DFT results

| formula | system | method | remark | isotropic ⁶⁹Ga hyperfine coupling [MHz] | principal ⁶⁹Ga hyperfine value (smallest in size) [MHz] | principal ⁶⁹Ga hyperfine value (middle in size) [MHz] | principal ⁶⁹Ga hyperfine value (largest in size) [MHz] |
|---|---|---|---|---|---|---|---|
| non-crystalline Ga₂O₃ | Ga atom (neighbours O at 1.82, 1.91 and 1.92 Å; nearest metal Ga at 2.84 Å; 2.06 Å from the defect) with the most spin in its sphere at interstitial H (charge 0; as a hydroxyl; nearest metals Ga at 2.1 Å, Ga at 2.4 Å, Ga at 2.6 Å, Ga at 2.9 Å and Ga at 3.4 Å) | LAK on r2SCAN geometries | not checked against measurements; a learned potential made the glass; the isotropic part lacks core polarization; this form is never the stable one in HSE06 | 2905 | 2817 | 2823 | 3074 |
| amorphous InGaZnO₄ quenched at 270 K/ps | Ga atom (neighbours O at 1.79, 1.85, 1.87 and 1.89 Å; nearest metal Zn at 3.12 Å; 4.51 Å from the defect) at an O vacancy (charge +1; the missing O was bonded to 1 In, 1 Ga and 2 Zn; nearest metals Ga at 1.9 Å, In at 2.2 Å, Zn at 2.4 Å, Zn at 2.6 Å and Ga at 3.4 Å) | LAK on r2SCAN geometries | not checked against measurements; a learned potential made the glass; the isotropic part lacks core polarization; this form is never the stable one in HSE06 | 56.5 | 53.8 | 53.9 | 62.0 |
| a-GaZnO (Ga:Zn = 2:1) | Ga atom (neighbours O at 1.90, 1.90, 1.90 and 1.99 Å; nearest metal Zn at 2.85 Å; 1.7 Å from the defect) with the most spin in its sphere at an O vacancy (charge +1; the missing O was bonded to 2 Ga and 1 Zn; nearest metals Zn at 1.6 Å, Ga at 1.7 Å, Ga at 3.1 Å, Ga at 3.3 Å and Ga at 3.3 Å) | r²SCAN | not checked against measurements; a learned potential made the glass; this method's Ga and In couplings were 30 to 70% too small in two measured radicals; the isotropic part lacks core polarization; this form is never the stable one in HSE06 | 1323 | 1272 | 1275 | 1423 |
| a-GaZnO (Ga:Zn = 1:1) | Ga atom (neighbours O at 1.82, 1.85, 1.86 and 1.93 Å; nearest metal Ga at 2.83 Å; 4.56 Å from the defect) at an O vacancy (charge +1; the missing O was bonded to 2 Ga and 1 Zn; nearest metals Ga at 1.8 Å, Zn at 2.1 Å, Ga at 2.6 Å, Zn at 3.2 Å and Ga at 3.5 Å) | r²SCAN | not checked against measurements; a learned potential made the glass; this method's Ga and In couplings were 30 to 70% too small in two measured radicals; the isotropic part lacks core polarization; this form is never the stable one in HSE06 | 91.8 | 88.1 | 88.5 | 98.9 |
| amorphous Ga-Zn oxide (Ga:Zn = 5:1) | Ga atom (neighbours O at 1.81, 1.84 and 1.86 Å; nearest metal Ga at 2.84 Å; 1.74 Å from the defect) with the most spin in its sphere at an O vacancy holding one H (charge 0; as H on metal; the missing O was bonded to 3 Ga; nearest metals Ga at 1.6 Å, Ga at 1.7 Å, Ga at 1.9 Å, Zn at 3.2 Å and Ga at 3.3 Å) | HSE06 on r2SCAN geometries | not checked against measurements; a learned potential made the glass; this method's Ga and In couplings were 30 to 70% too small in two measured radicals; the isotropic part lacks core polarization; this form is never the stable one in HSE06 | 1664 | 1599 | 1600 | 1792 |